## Pd3Au2B [No. 71]
r2SCAN results
ΔH_f: -0.17 eV/atom

## CeIn3Cl6 [No. 14]
r2SCAN+U results
⟨V_Bader⟩(Ce): 20.1 Å^3
⟨V_Bader⟩(In): 32.0 Å^3
⟨V_Bader⟩(Cl): 34.5 Å^3

## Rb2PbInCl5 [No. 36]
r2SCAN+rVV10 results
occupied In 5s band center relative to the valence band maximum: -2.81 eV
per-atom electron population of the occupied In(5p) states: 0.9
per-atom electron population of the occupied Cl(3p) states: 5.6
occupied Cl 3p band center relative to the valence band maximum: -3.20 eV

## Pd15GaBi4 [No. 123]
r2SCAN results
Im ε_inter at ħω = 3 eV: 12
Im ε_inter at ħω = 5 eV: 7.1